According to DFT (PBEsol), monoclinic NbTaPdS₆ (No. 8) has a DOS within ~0.2 eV of E_F of 0.163 states/eV per atom. At the vdW-DF2 level, the (001) facet of vanadium dioxide(R) (t_film = 5.7 Å) shows a DOS within ~0.2 eV of E_F of 0.471 states/eV per atom, a degree of spin polarisation around E_F of 99.86 % and a largest single-site spin moment (m_max) of 1.113 Bohr magnetons. At the DFT-LDA level, the (11-20) surface of Y2C electride (R-3m) (5.3 Å film) shows a DOS within ~0.2 eV of E_F of 1.226 states/eV per atom. According to PBEsol+D3(BJ), the (0001) facet of dhcp aluminum (No. 194) (t_film = 4.7 Å) (remark: doubtful) has a DOS within ~0.2 eV of E_F of 0.471 states/eV per atom. At the DFT-LDA level, C40 NbSi2 (P6422) shows a DOS within ~0.2 eV of E_F of 0.380 states/eV per atom. At the DFT-LDA level, the (100) facet of monoclinic AuNi₂ (No. 12) (t_film = 13.1 Å) shows a DOS within ~0.2 eV of E_F of 1.643 states/eV per atom, a degree of spin polarisation around E_F of -76.23 % and a largest single-site spin moment (m_max) of 0.665 Bohr magnetons. At the DFT (PBE) level, the (010) facet of orthorhombic RuGeO₄ (No. 65) (t_film = 6.3 Å) shows a DOS within ~0.2 eV of E_F of 0.546 states/eV per atom. According to DFT (PBEsol), the (0001) facet of C40 tantalum disilicide (t_film = 6.6 Å) has a DOS within ~0.2 eV of E_F of 0.825 states/eV per atom. According to PW91, trigonal InCuAgPd (No. 156) has a DOS within ~0.2 eV of E_F of 0.335 states/eV per atom and a Fermi-surface average of v_F of 8.464 10⁵ m/s. According to DFT (r2SCAN), the (112̄0) facet of WC-type molybdenum mononitride (No. 187) (t_film = 5.7 Å) has a DOS within ~0.2 eV of E_F of 0.376 states/eV per atom. According to DFT (PBEsol), a (110) surface slab of CdSr (~11 Å thick, outermost Sr replaced by La) has a DOS within ~0.2 eV of E_F of 0.858 states/eV per atom. At the DFT (PBEsol) level, the (110) facet of tetragonal AlZnMn₂ (No. 123) (t_film = 7.7 Å) shows a DOS within ~0.2 eV of E_F of 0.842 states/eV per atom, a degree of spin polarisation around E_F of -25.99 % and a largest single-site spin moment (m_max) of 2.916 Bohr magnetons.